tetragonal Au2 Ca2 Pb1 (space group P4/mbm, #127), As atom occupying a Pb lattice site, site fraction 1/6
functional: MACE-MPA-0 (machine-learned potential)
energy of substitution: -0.1 eV